DFT results

crystal	case	theory	remark	oxygen-17 quadrupolar coupling C_Q [MHz]
amorphous InGaZnO4 (cooled at 3 K/ps)	O atom (bonded to 2 In, 1 Ga and 1 Zn; 1.67 Å from the defect) at interstitial H (charge -1; as a hydroxyl; nearest metals Zn at 2.4 Å, Ga at 2.5 Å, In at 2.6 Å, In at 2.7 Å and Zn at 3.0 Å)	LAK on r²SCAN geometries	such values missed their lab check; a learned potential made the glass; it may ionize in a larger cell; metals trap two of the electrons, and in HSE06 such forms are almost never as stable as charge +1; includes a lasting rearrangement of the glass	2.10